Simulation summary

[HSE] triclinic CrLi4O12W3 in No. 1: largest magnitude of the magnetisation integrated over one Cr-centred atomic sphere = 2.42 μB, largest magnitude of the magnetisation integrated over one W-centred atomic sphere = 0.35 μB
[r²SCAN] hexagonal Al3CoSi2Y3 in No. 189: volume-normalized absorption cross section of a small nanosphere in water (400–700 nm) = 10 μm²/μm³, volume-normalized absorption cross section of a small nanosphere in water (700–1350 nm) = 3.7 μm²/μm³